DFT results

Q: What does r2SCAN on r2SCAN+rVV10 geometries give for titanium-doped 2H-WSe2 (P63/mmc) at a doping level of 6.7×10²⁰ atoms/cm³ (4.17% W-site substitution) (layered bulk crystal, periodic neutral dopants, pristine r2SCAN+rVV10 cell, no SOC) (remark: not checked against measurements)?
A: The projection of the CBM state onto Ti is 0.9 % and the difference in conduction band edge energy between spin channels (minority minus majority) is 0.011 eV.